Computed values

amorphous WO3 with 4.1 OH per nm² (a model of tungsten's native oxide) versus methylated amorphous SiO2 (a model of SiOCH), with 2.8 Si-CH3 and 1.4 OH per nm², initial uptake of bis(ethylcyclopentadienyl)ruthenium after the inhibitor trimethoxy(propyl)silane (100 Pa; a layer with a one-molecule gap in each cell wherever it stays), precursor pressure of 10 Pa
functional: transition-state theory on optB88-vdW//r2SCAN+rVV10 (no better than guessing on published processes)
remark: r2SCAN+rVV10 missed its lab check on sticking probabilities; first steps on ideal surfaces, not a film's selectivity; one patch of a glass that a learned potential made; the limits are for a further step that takes 1 s or no time; the slab may have a lower form; this approach missed its lab check on selectivity; uptake on SiOCH may be too high; uptake on oxidised W is rough
lower limit of log10 of the uptake rate on oxidised W over that on SiOCH (150 °C): 6.7
upper limit of log10 of the uptake rate on oxidised W over that on SiOCH (150 °C): 18.1